DFT results

## tetragonal HfNb3Zn4 [I4/mmm, #139]
DFT (PBEsol) results
incompressibility: 149 GPa